First-principles data

ωB97M(2) with measured sublimation enthalpies predicts that deposition of solid Mo from gaseous Mo(C6H6)2 and N2H4 by Mo(C6H6)2 + 6 N2H4 → Mo + 12 HCN + 12 H2, with all other species gaseous (remark: the same calculation in ωB97M-V missed its lab check) has a ΔH_298K for the reaction of 7.90 eV.